Calculated properties

Compound & Space group & System & Method & Result \\
\hline
MgTi$_2$O$_2$(PO$_4$)$_2$ & P2$_1$/c, #14 & Ti monovacancy ($\mathrm{V_{Ti}}$) & HSE06 hybrid DFT & (-1/-2) thermodynamic transition level above the valence band edge 2.55 eV; (-1/-2) thermodynamic transition level below the conduction band edge 2.52 eV; (-2/-4) thermodynamic transition level above the valence band edge 3.07 eV; (-2/-4) thermodynamic transition level below the conduction band edge 1.99 eV \\
ordered Ba$_{0.5}$Ca$_{0.5}$Te$_2$ & P4/nbm, #125 & Sb-on-Te substitution ($\mathrm{Sb_{Te}}$), at the allowed chemical potentials that minimize its formation energy & r2SCAN+rVV10 with HSE06 band edges & formation energy for E$_F$ in the middle of the band gap 1.14 eV \\